Calculated properties

a (10$\bar{1}$)-oriented CaV$_{3}$O$_{8}$ surface (P2$_{1}$/m, no. 11) was studied in r2SCAN+U, where its surface energy γ equals 0.5 J m-2.
Within HSE06, Sn3Se (Pmm2) is found to have a theoretical band-gap energy of 0.0 eV.